Computed values

formula; space group; case; theory; lattice constant a [angstrom]; lattice parameter b [angstrom]; lattice parameter c [angstrom]; crystallographic density D_x [g/cc]; mean nearest-neighbour distance [angstrom]; min. Sn–1NN distance [angstrom]
CdZnSnO4; Pmma; -1% [001] uniaxial strain; r²SCAN; 6.210; 3.272; 8.877; 6.638; 2.033; 1.975